Relaxed structures from a DFT study of these cases:
- a 2-atom Mg cluster on bare TaC(100)
- a single Mg adatom on bare TaC(100)
- a 3-atom Mg cluster on bare TaC(100)
- a 4-atom Mg cluster on bare TaC(100)
- a 5-atom Mg cluster on bare TaC(100)
- a 6-atom Mg cluster on bare TaC(100)

They can include metastable forms and reference structures, such as a clean host or a free molecule. Learned potentials proposed many of the starting structures, and made any amorphous part.

A slab (C52Mg5Ta52), relaxed in PBEsol with the first 52 atoms held:
109
Lattice="11.3545 0 0 0 11.3545 0 0 0 25.2" pbc="T T F"
C 0 0 2
Ta 2.184 0.437 2
C 4.367 0.873 2
Ta 6.551 1.31 2
C 8.734 1.747 2
Ta 10.918 2.184 2
C 1.747 2.62 2
Ta 3.93 3.057 2
C 6.114 3.494 2
Ta 8.298 3.93 2
C 10.481 4.367 2
Ta 1.31 4.804 2
C 3.494 5.24 2
Ta 5.677 5.677 2
C 7.861 6.114 2
Ta 10.044 6.551 2
C 0.873 6.987 2
Ta 3.057 7.424 2
C 5.24 7.861 2
Ta 7.424 8.298 2
C 9.608 8.734 2
Ta 0.437 9.171 2
C 2.62 9.608 2
Ta 4.804 10.044 2
C 6.987 10.481 2
Ta 9.171 10.918 2
Ta 0 0 4.227
C 2.184 0.437 4.227
Ta 4.367 0.873 4.227
C 6.551 1.31 4.227
Ta 8.734 1.747 4.227
C 10.918 2.184 4.227
Ta 1.747 2.62 4.227
C 3.93 3.057 4.227
Ta 6.114 3.494 4.227
C 8.298 3.93 4.227
Ta 10.481 4.367 4.227
C 1.31 4.804 4.227
Ta 3.494 5.24 4.227
C 5.677 5.677 4.227
Ta 7.861 6.114 4.227
C 10.044 6.551 4.227
Ta 0.873 6.987 4.227
C 3.057 7.424 4.227
Ta 5.24 7.861 4.227
C 7.424 8.298 4.227
Ta 9.608 8.734 4.227
C 0.437 9.171 4.227
Ta 2.62 9.608 4.227
C 4.804 10.044 4.227
Ta 6.987 10.481 4.227
C 9.171 10.918 4.227
Ta 2.175 0.446 6.393
Ta 6.559 1.319 6.393
Ta 10.911 2.203 6.448
Ta 3.923 3.06 6.387
Ta 8.316 3.938 6.448
C 10.481 4.369 6.438
Ta 1.292 4.798 6.448
Ta 5.684 5.676 6.387
Ta 10.05 6.534 6.448
Ta 3.048 7.417 6.393
Ta 7.432 8.289 6.393
Ta 0.435 9.165 6.387
Ta 4.804 10.045 6.385
Ta 9.173 10.926 6.387
C 11.353 0.002 6.475
C 4.367 0.875 6.454
C 8.733 1.749 6.47
C 1.745 2.62 6.47
C 6.115 3.496 6.475
C 3.493 5.24 6.476
C 7.862 6.115 6.47
C 0.873 6.986 6.469
C 5.241 7.86 6.454
C 9.609 8.735 6.475
C 2.619 9.608 6.454
C 6.988 10.482 6.454
Ta 4.373 0.868 8.518
Ta 6.095 3.487 8.547
Ta 3.513 5.248 8.547
Ta 5.235 7.867 8.518
Ta 9.601 8.754 8.547
Ta 2.626 9.614 8.518
Ta 6.982 10.476 8.518
Ta 0.007 11.336 8.547
Ta 8.717 1.721 8.577
Ta 1.773 2.604 8.577
Ta 10.481 4.368 8.563
Ta 7.834 6.132 8.578
Ta 0.89 7.014 8.577
C 2.192 0.427 8.701
C 6.541 1.302 8.701
C 10.917 2.172 8.664
C 3.938 3.049 8.707
C 8.285 3.931 8.664
C 1.323 4.804 8.664
C 5.67 5.686 8.707
C 10.044 6.564 8.664
C 3.067 7.434 8.701
C 7.415 8.308 8.701
C 0.445 9.179 8.707
C 4.804 10.045 8.695
C 9.162 10.911 8.707
Mg 10.906 2.254 10.867
Mg 8.368 3.942 10.867
Mg 1.24 4.793 10.867
Mg 10.056 6.481 10.867
Mg 10.481 4.367 13.017

A slab (C52Mg6Ta52), relaxed in r2SCAN+rVV10 with the first 52 atoms held:
110
Lattice="11.3545 0 0 0 11.3545 0 0 0 25.2" pbc="T T F"
C 0 0 2
Ta 2.184 0.437 2
C 4.367 0.873 2
Ta 6.551 1.31 2
C 8.734 1.747 2
Ta 10.918 2.184 2
C 1.747 2.62 2
Ta 3.93 3.057 2
C 6.114 3.494 2
Ta 8.298 3.93 2
C 10.481 4.367 2
Ta 1.31 4.804 2
C 3.494 5.24 2
Ta 5.677 5.677 2
C 7.861 6.114 2
Ta 10.044 6.551 2
C 0.873 6.987 2
Ta 3.057 7.424 2
C 5.24 7.861 2
Ta 7.424 8.298 2
C 9.608 8.734 2
Ta 0.437 9.171 2
C 2.62 9.608 2
Ta 4.804 10.044 2
C 6.987 10.481 2
Ta 9.171 10.918 2
Ta 0 0 4.227
C 2.184 0.437 4.227
Ta 4.367 0.873 4.227
C 6.551 1.31 4.227
Ta 8.734 1.747 4.227
C 10.918 2.184 4.227
Ta 1.747 2.62 4.227
C 3.93 3.057 4.227
Ta 6.114 3.494 4.227
C 8.298 3.93 4.227
Ta 10.481 4.367 4.227
C 1.31 4.804 4.227
Ta 3.494 5.24 4.227
C 5.677 5.677 4.227
Ta 7.861 6.114 4.227
C 10.044 6.551 4.227
Ta 0.873 6.987 4.227
C 3.057 7.424 4.227
Ta 5.24 7.861 4.227
C 7.424 8.298 4.227
Ta 9.608 8.734 4.227
C 0.437 9.171 4.227
Ta 2.62 9.608 4.227
C 4.804 10.044 4.227
Ta 6.987 10.481 4.227
C 9.171 10.918 4.227
Ta 6.542 1.321 6.392
Ta 8.298 3.93 6.412
Ta 10.053 6.54 6.392
Ta 7.408 8.284 6.394
Ta 0.454 9.177 6.412
Ta 4.787 10.038 6.413
Ta 9.187 10.931 6.394
C 0.001 0.004 6.486
Ta 2.178 0.429 6.465
C 4.365 0.871 6.482
C 8.73 1.748 6.5
Ta 10.925 2.19 6.46
C 1.747 2.623 6.46
Ta 3.934 3.054 6.46
C 6.114 3.494 6.485
C 10.481 4.367 6.485
Ta 1.306 4.807 6.46
C 3.493 5.238 6.46
Ta 5.67 5.671 6.459
C 7.865 6.113 6.5
C 0.876 6.99 6.482
Ta 3.062 7.432 6.465
C 5.24 7.856 6.486
C 9.607 8.736 6.473
C 2.62 9.608 6.487
C 6.988 10.48 6.473
Ta 9.6 8.739 8.542
Ta 6.996 10.476 8.542
Ta 4.397 0.853 8.603
Ta 8.714 1.741 8.583
Ta 1.758 2.615 8.584
Ta 6.137 3.488 8.616
Ta 10.458 4.373 8.616
Ta 3.482 5.246 8.584
Ta 7.881 6.12 8.583
Ta 0.844 7.008 8.603
Ta 5.258 7.878 8.619
Ta 2.62 9.608 8.611
Ta 11.336 11.337 8.619
C 2.187 0.434 8.677
C 6.564 1.299 8.729
C 10.919 2.189 8.669
C 3.933 3.052 8.663
C 8.297 3.93 8.725
C 1.308 4.808 8.663
C 5.676 5.672 8.669
C 10.031 6.562 8.729
C 3.054 7.427 8.676
C 7.431 8.309 8.712
C 0.416 9.171 8.713
C 4.824 10.044 8.713
C 9.164 10.907 8.712
Mg 2.205 0.365 10.884
Mg 10.986 2.199 10.873
Mg 4.008 2.981 10.878
Mg 1.232 4.88 10.878
Mg 5.608 5.662 10.873
Mg 3.035 7.496 10.884

A slab (C52Mg6Ta52), relaxed in r2SCAN+rVV10 with the first 52 atoms held:
110
Lattice="11.3545 0 0 0 11.3545 0 0 0 25.2" pbc="T T F"
C 0 0 2
Ta 2.184 0.437 2
C 4.367 0.873 2
Ta 6.551 1.31 2
C 8.734 1.747 2
Ta 10.918 2.184 2
C 1.747 2.62 2
Ta 3.93 3.057 2
C 6.114 3.494 2
Ta 8.298 3.93 2
C 10.481 4.367 2
Ta 1.31 4.804 2
C 3.494 5.24 2
Ta 5.677 5.677 2
C 7.861 6.114 2
Ta 10.044 6.551 2
C 0.873 6.987 2
Ta 3.057 7.424 2
C 5.24 7.861 2
Ta 7.424 8.298 2
C 9.608 8.734 2
Ta 0.437 9.171 2
C 2.62 9.608 2
Ta 4.804 10.044 2
C 6.987 10.481 2
Ta 9.171 10.918 2
Ta 0 0 4.227
C 2.184 0.437 4.227
Ta 4.367 0.873 4.227
C 6.551 1.31 4.227
Ta 8.734 1.747 4.227
C 10.918 2.184 4.227
Ta 1.747 2.62 4.227
C 3.93 3.057 4.227
Ta 6.114 3.494 4.227
C 8.298 3.93 4.227
Ta 10.481 4.367 4.227
C 1.31 4.804 4.227
Ta 3.494 5.24 4.227
C 5.677 5.677 4.227
Ta 7.861 6.114 4.227
C 10.044 6.551 4.227
Ta 0.873 6.987 4.227
C 3.057 7.424 4.227
Ta 5.24 7.861 4.227
C 7.424 8.298 4.227
Ta 9.608 8.734 4.227
C 0.437 9.171 4.227
Ta 2.62 9.608 4.227
C 4.804 10.044 4.227
Ta 6.987 10.481 4.227
C 9.171 10.918 4.227
Ta 2.17 0.427 6.399
Ta 6.557 1.308 6.384
Ta 10.915 2.173 6.39
Ta 3.938 3.07 6.392
Ta 8.289 3.934 6.395
Ta 1.314 4.817 6.387
Ta 3.057 7.419 6.407
Ta 4.814 10.025 6.391
C 4.366 0.873 6.471
C 8.734 1.748 6.498
C 1.749 2.622 6.47
C 6.115 3.49 6.496
C 10.481 4.363 6.493
C 3.493 5.243 6.5
Ta 5.683 5.696 6.47
C 7.863 6.116 6.472
Ta 10.038 6.569 6.462
C 0.873 6.986 6.49
C 5.241 7.861 6.476
Ta 7.431 8.297 6.464
C 9.607 8.732 6.459
Ta 0.42 9.163 6.46
C 2.622 9.606 6.493
C 6.99 10.482 6.49
Ta 9.183 10.901 6.464
C -0.001 11.35 6.487
Ta 4.354 0.879 8.537
Ta 1.755 2.622 8.538
Ta 0.017 0.024 8.607
Ta 8.729 1.768 8.577
Ta 6.11 3.473 8.582
Ta 10.493 4.345 8.566
Ta 3.486 5.233 8.594
Ta 7.865 6.087 8.597
Ta 0.898 6.972 8.609
Ta 5.219 7.873 8.602
Ta 9.6 8.729 8.6
Ta 2.638 9.613 8.57
Ta 6.955 10.506 8.598
C 2.191 0.449 8.717
C 6.54 1.319 8.724
C 10.925 2.188 8.727
C 3.923 3.045 8.707
C 8.3 3.917 8.722
C 1.32 4.793 8.727
C 5.685 5.677 8.682
C 10.045 6.533 8.697
C 3.053 7.426 8.725
C 7.416 8.303 8.67
C 0.447 9.171 8.678
C 4.794 10.056 8.732
C 9.167 10.927 8.688
Mg 5.633 5.771 10.862
Mg 10.023 6.622 10.906
Mg 7.374 8.312 10.906
Mg 0.4 9.162 10.895
Mg 9.173 10.831 10.897
Mg 9.624 8.73 13.017

A slab (C52Mg6Ta52), relaxed in RPBE with the first 52 atoms held:
110
Lattice="11.3545 0 0 0 11.3545 0 0 0 25.2" pbc="T T F"
C 0 0 2
Ta 2.184 0.437 2
C 4.367 0.873 2
Ta 6.551 1.31 2
C 8.734 1.747 2
Ta 10.918 2.184 2
C 1.747 2.62 2
Ta 3.93 3.057 2
C 6.114 3.494 2
Ta 8.298 3.93 2
C 10.481 4.367 2
Ta 1.31 4.804 2
C 3.494 5.24 2
Ta 5.677 5.677 2
C 7.861 6.114 2
Ta 10.044 6.551 2
C 0.873 6.987 2
Ta 3.057 7.424 2
C 5.24 7.861 2
Ta 7.424 8.298 2
C 9.608 8.734 2
Ta 0.437 9.171 2
C 2.62 9.608 2
Ta 4.804 10.044 2
C 6.987 10.481 2
Ta 9.171 10.918 2
Ta 0 0 4.227
C 2.184 0.437 4.227
Ta 4.367 0.873 4.227
C 6.551 1.31 4.227
Ta 8.734 1.747 4.227
C 10.918 2.184 4.227
Ta 1.747 2.62 4.227
C 3.93 3.057 4.227
Ta 6.114 3.494 4.227
C 8.298 3.93 4.227
Ta 10.481 4.367 4.227
C 1.31 4.804 4.227
Ta 3.494 5.24 4.227
C 5.677 5.677 4.227
Ta 7.861 6.114 4.227
C 10.044 6.551 4.227
Ta 0.873 6.987 4.227
C 3.057 7.424 4.227
Ta 5.24 7.861 4.227
C 7.424 8.298 4.227
Ta 9.608 8.734 4.227
C 0.437 9.171 4.227
Ta 2.62 9.608 4.227
C 4.804 10.044 4.227
Ta 6.987 10.481 4.227
C 9.171 10.918 4.227
Ta 6.543 1.32 6.423
Ta 8.298 3.93 6.445
Ta 10.052 6.541 6.423
Ta 7.411 8.286 6.425
Ta 0.452 9.177 6.446
Ta 4.788 10.039 6.446
Ta 9.184 10.93 6.425
C 0 0.003 6.515
Ta 2.179 0.431 6.498
C 4.367 0.871 6.512
C 8.73 1.747 6.529
Ta 10.925 2.189 6.492
C 1.748 2.622 6.49
Ta 3.933 3.054 6.493
C 6.114 3.493 6.515
C 10.48 4.368 6.515
Ta 1.307 4.807 6.493
C 3.493 5.239 6.49
Ta 5.67 5.672 6.492
C 7.865 6.114 6.529
C 0.874 6.99 6.512
Ta 3.061 7.43 6.498
C 5.24 7.858 6.515
C 9.606 8.736 6.498
C 2.62 9.608 6.518
C 6.989 10.48 6.498
Ta 8.716 1.741 8.64
Ta 1.757 2.616 8.639
Ta 3.484 5.245 8.639
Ta 7.879 6.12 8.64
Ta 9.6 8.739 8.594
Ta 6.995 10.476 8.594
C 2.186 0.436 8.74
Ta 4.394 0.855 8.659
C 10.92 2.189 8.732
C 3.934 3.053 8.729
Ta 6.136 3.486 8.674
Ta 10.46 4.375 8.674
C 1.307 4.808 8.729
C 5.675 5.672 8.732
Ta 0.846 7.006 8.659
C 3.054 7.425 8.74
Ta 5.257 7.876 8.676
Ta 2.62 9.608 8.672
Ta 11.338 11.339 8.676
C 6.563 1.299 8.801
C 8.297 3.93 8.799
C 10.032 6.562 8.801
C 7.431 8.308 8.783
C 0.417 9.172 8.782
C 4.823 10.044 8.782
C 9.164 10.907 8.783
Mg 2.211 0.341 10.994
Mg 10.978 2.195 10.983
Mg 4.012 2.972 10.989
Mg 1.229 4.889 10.989
Mg 5.617 5.666 10.983
Mg 3.03 7.52 10.994

A slab (C52Mg6Ta52), relaxed in PBEsol with the first 52 atoms held:
110
Lattice="11.3545 0 0 0 11.3545 0 0 0 25.2" pbc="T T F"
C 0 0 2
Ta 2.184 0.437 2
C 4.367 0.873 2
Ta 6.551 1.31 2
C 8.734 1.747 2
Ta 10.918 2.184 2
C 1.747 2.62 2
Ta 3.93 3.057 2
C 6.114 3.494 2
Ta 8.298 3.93 2
C 10.481 4.367 2
Ta 1.31 4.804 2
C 3.494 5.24 2
Ta 5.677 5.677 2
C 7.861 6.114 2
Ta 10.044 6.551 2
C 0.873 6.987 2
Ta 3.057 7.424 2
C 5.24 7.861 2
Ta 7.424 8.298 2
C 9.608 8.734 2
Ta 0.437 9.171 2
C 2.62 9.608 2
Ta 4.804 10.044 2
C 6.987 10.481 2
Ta 9.171 10.918 2
Ta 0 0 4.227
C 2.184 0.437 4.227
Ta 4.367 0.873 4.227
C 6.551 1.31 4.227
Ta 8.734 1.747 4.227
C 10.918 2.184 4.227
Ta 1.747 2.62 4.227
C 3.93 3.057 4.227
Ta 6.114 3.494 4.227
C 8.298 3.93 4.227
Ta 10.481 4.367 4.227
C 1.31 4.804 4.227
Ta 3.494 5.24 4.227
C 5.677 5.677 4.227
Ta 7.861 6.114 4.227
C 10.044 6.551 4.227
Ta 0.873 6.987 4.227
C 3.057 7.424 4.227
Ta 5.24 7.861 4.227
C 7.424 8.298 4.227
Ta 9.608 8.734 4.227
C 0.437 9.171 4.227
Ta 2.62 9.608 4.227
C 4.804 10.044 4.227
Ta 6.987 10.481 4.227
C 9.171 10.918 4.227
Ta 2.179 0.43 6.449
Ta 6.543 1.321 6.385
Ta 10.925 2.189 6.444
C 1.748 2.623 6.445
Ta 3.934 3.054 6.446
Ta 8.298 3.93 6.404
Ta 1.306 4.806 6.445
C 3.492 5.238 6.445
Ta 5.67 5.671 6.444
Ta 10.052 6.54 6.385
Ta 3.062 7.431 6.448
Ta 7.409 8.285 6.387
Ta 0.453 9.177 6.404
Ta 4.787 10.038 6.405
Ta 9.186 10.931 6.387
C 0 0.004 6.468
C 4.366 0.87 6.465
C 8.73 1.748 6.48
C 6.114 3.493 6.467
C 10.48 4.367 6.467
C 7.865 6.113 6.48
C 0.875 6.991 6.465
C 5.24 7.857 6.468
C 9.607 8.736 6.456
C 2.62 9.608 6.471
C 6.988 10.479 6.456
Ta 9.6 8.739 8.519
Ta 6.995 10.476 8.519
Ta 4.396 0.855 8.574
Ta 8.715 1.741 8.557
C 10.92 2.189 8.646
Ta 1.757 2.615 8.557
C 3.933 3.053 8.643
Ta 6.136 3.487 8.585
Ta 10.459 4.374 8.585
C 1.308 4.808 8.643
Ta 3.483 5.245 8.557
C 5.675 5.672 8.646
Ta 7.88 6.12 8.557
Ta 0.845 7.006 8.574
Ta 5.257 7.877 8.587
Ta 2.62 9.608 8.583
Ta 11.338 11.338 8.587
C 2.186 0.436 8.652
C 6.563 1.299 8.71
C 8.297 3.93 8.71
C 10.032 6.561 8.71
C 3.054 7.425 8.652
C 7.43 8.307 8.696
C 0.418 9.171 8.698
C 4.822 10.044 8.698
C 9.165 10.908 8.696
Mg 10.987 2.2 10.844
Mg 5.608 5.661 10.844
Mg 2.208 0.359 10.855
Mg 4.008 2.978 10.852
Mg 1.233 4.883 10.852
Mg 3.033 7.502 10.855

A slab (C52Mg6Ta52), relaxed in RPBE with the first 52 atoms held:
110
Lattice="11.3545 0 0 0 11.3545 0 0 0 25.2" pbc="T T F"
C 0 0 2
Ta 2.184 0.437 2
C 4.367 0.873 2
Ta 6.551 1.31 2
C 8.734 1.747 2
Ta 10.918 2.184 2
C 1.747 2.62 2
Ta 3.93 3.057 2
C 6.114 3.494 2
Ta 8.298 3.93 2
C 10.481 4.367 2
Ta 1.31 4.804 2
C 3.494 5.24 2
Ta 5.677 5.677 2
C 7.861 6.114 2
Ta 10.044 6.551 2
C 0.873 6.987 2
Ta 3.057 7.424 2
C 5.24 7.861 2
Ta 7.424 8.298 2
C 9.608 8.734 2
Ta 0.437 9.171 2
C 2.62 9.608 2
Ta 4.804 10.044 2
C 6.987 10.481 2
Ta 9.171 10.918 2
Ta 0 0 4.227
C 2.184 0.437 4.227
Ta 4.367 0.873 4.227
C 6.551 1.31 4.227
Ta 8.734 1.747 4.227
C 10.918 2.184 4.227
Ta 1.747 2.62 4.227
C 3.93 3.057 4.227
Ta 6.114 3.494 4.227
C 8.298 3.93 4.227
Ta 10.481 4.367 4.227
C 1.31 4.804 4.227
Ta 3.494 5.24 4.227
C 5.677 5.677 4.227
Ta 7.861 6.114 4.227
C 10.044 6.551 4.227
Ta 0.873 6.987 4.227
C 3.057 7.424 4.227
Ta 5.24 7.861 4.227
C 7.424 8.298 4.227
Ta 9.608 8.734 4.227
C 0.437 9.171 4.227
Ta 2.62 9.608 4.227
C 4.804 10.044 4.227
Ta 6.987 10.481 4.227
C 9.171 10.918 4.227
Ta 2.172 0.43 6.431
Ta 6.556 1.31 6.416
Ta 10.915 2.175 6.422
Ta 3.935 3.071 6.424
Ta 8.289 3.934 6.427
Ta 1.31 4.814 6.42
Ta 3.054 7.421 6.44
Ta 4.811 10.032 6.424
C 0 -0.001 6.516
C 4.366 0.877 6.497
C 8.733 1.748 6.527
C 1.747 2.622 6.496
C 6.112 3.493 6.523
C 10.478 4.366 6.522
C 3.488 5.243 6.528
Ta 5.676 5.695 6.499
C 7.858 6.114 6.502
Ta 10.036 6.567 6.494
C 0.871 6.987 6.519
C 5.238 7.866 6.505
Ta 7.428 8.297 6.498
C 9.605 8.734 6.493
Ta 0.421 9.166 6.493
C 2.62 9.607 6.523
C 6.988 10.483 6.519
Ta 9.18 10.904 6.498
Ta 4.355 0.88 8.591
Ta 8.728 1.767 8.634
Ta 1.752 2.622 8.592
Ta 6.109 3.475 8.637
Ta 10.49 4.347 8.623
Ta 3.483 5.234 8.649
Ta 2.635 9.615 8.629
Ta 0.015 0.022 8.664
C 5.682 5.679 8.747
Ta 7.864 6.09 8.653
Ta 0.894 6.974 8.666
Ta 5.219 7.875 8.656
C 7.415 8.302 8.742
Ta 9.599 8.73 8.658
C 0.444 9.172 8.748
Ta 6.958 10.505 8.656
C 2.19 0.449 8.785
C 6.54 1.319 8.793
C 10.922 2.188 8.797
C 3.922 3.047 8.775
C 8.298 3.92 8.793
C 1.316 4.794 8.797
C 10.044 6.536 8.764
C 3.051 7.427 8.798
C 4.794 10.057 8.802
C 9.166 10.926 8.756
Mg 5.623 5.769 10.975
Mg 10.021 6.625 11.021
Mg 7.368 8.32 11.027
Mg 0.412 9.167 11.013
Mg 9.175 10.831 11.012
Mg 9.636 8.731 13.212

A slab (C52Mg6Ta52), relaxed in PBEsol with the first 52 atoms held:
110
Lattice="11.3545 0 0 0 11.3545 0 0 0 25.2" pbc="T T F"
C 0 0 2
Ta 2.184 0.437 2
C 4.367 0.873 2
Ta 6.551 1.31 2
C 8.734 1.747 2
Ta 10.918 2.184 2
C 1.747 2.62 2
Ta 3.93 3.057 2
C 6.114 3.494 2
Ta 8.298 3.93 2
C 10.481 4.367 2
Ta 1.31 4.804 2
C 3.494 5.24 2
Ta 5.677 5.677 2
C 7.861 6.114 2
Ta 10.044 6.551 2
C 0.873 6.987 2
Ta 3.057 7.424 2
C 5.24 7.861 2
Ta 7.424 8.298 2
C 9.608 8.734 2
Ta 0.437 9.171 2
C 2.62 9.608 2
Ta 4.804 10.044 2
C 6.987 10.481 2
Ta 9.171 10.918 2
Ta 0 0 4.227
C 2.184 0.437 4.227
Ta 4.367 0.873 4.227
C 6.551 1.31 4.227
Ta 8.734 1.747 4.227
C 10.918 2.184 4.227
Ta 1.747 2.62 4.227
C 3.93 3.057 4.227
Ta 6.114 3.494 4.227
C 8.298 3.93 4.227
Ta 10.481 4.367 4.227
C 1.31 4.804 4.227
Ta 3.494 5.24 4.227
C 5.677 5.677 4.227
Ta 7.861 6.114 4.227
C 10.044 6.551 4.227
Ta 0.873 6.987 4.227
C 3.057 7.424 4.227
Ta 5.24 7.861 4.227
C 7.424 8.298 4.227
Ta 9.608 8.734 4.227
C 0.437 9.171 4.227
Ta 2.62 9.608 4.227
C 4.804 10.044 4.227
Ta 6.987 10.481 4.227
C 9.171 10.918 4.227
Ta 2.172 0.43 6.393
Ta 6.556 1.311 6.382
Ta 10.915 2.176 6.386
Ta 3.935 3.07 6.388
Ta 8.288 3.933 6.39
Ta 1.31 4.814 6.385
Ta 5.676 5.696 6.443
Ta 10.035 6.568 6.441
Ta 3.055 7.421 6.4
Ta 7.428 8.296 6.445
C 9.604 8.734 6.445
Ta 0.42 9.165 6.441
Ta 4.811 10.032 6.387
Ta 9.181 10.905 6.444
C 4.366 0.877 6.456
C 8.733 1.748 6.477
C 1.747 2.622 6.455
C 6.113 3.494 6.474
C 10.477 4.365 6.473
C 3.487 5.244 6.479
C 7.858 6.114 6.455
C 0.872 6.986 6.47
C 5.238 7.866 6.458
C 2.619 9.607 6.474
C 6.988 10.482 6.47
C 0.001 11.353 6.468
Ta 4.355 0.88 8.518
Ta 1.753 2.623 8.518
Ta 10.49 4.348 8.541
Ta 2.635 9.614 8.547
Ta 0.015 0.023 8.576
Ta 8.728 1.768 8.55
Ta 6.11 3.476 8.553
Ta 3.482 5.235 8.562
Ta 7.864 6.09 8.564
Ta 0.894 6.974 8.578
Ta 5.218 7.876 8.568
Ta 9.598 8.73 8.566
Ta 6.956 10.506 8.568
C 2.19 0.449 8.698
C 6.54 1.319 8.703
C 10.922 2.189 8.706
C 3.923 3.048 8.691
C 8.298 3.92 8.704
C 1.316 4.794 8.707
C 5.682 5.679 8.656
C 10.043 6.537 8.67
C 3.052 7.427 8.707
C 7.415 8.303 8.653
C 0.443 9.172 8.656
C 4.794 10.057 8.711
C 9.166 10.926 8.663
Mg 5.637 5.781 10.832
Mg 10.017 6.626 10.875
Mg 7.373 8.319 10.882
Mg 0.403 9.163 10.87
Mg 9.174 10.827 10.867
Mg 9.623 8.725 13.001
